Simulation summary

We ran r2SCAN meta-GGA on Sn_Ga with added F near the a-Al₂O₃/a-InGaZnO₄ interface (6.9 Å into the amorphous InGaZnO4 from interface 1) (remark: one site in one model; shallow levels aren't counted; includes a wider rearrangement of the stack) and found that its stable charge across the gap of amorphous InGaZnO4 is 0.00 e.
When near-interface Al_Ga in an a-SiO₂/a-InGaZnO₄ stack (0.3 Å into the amorphous InGaZnO4 from interface 1) is calculated with TASK (remark: one site in one model; shallow levels aren't counted), the stable charge across the gap of amorphous InGaZnO4 is 0.00 e.